First-principles data

When a neutral Ti vacancy in Hf2TiC3 (space group P-3m1) (24-atom cell) is calculated with r2SCAN+rVV10, the density of states N(E) averaged over approximately EF ± 0.4 eV is 0.266 states/eV per atom.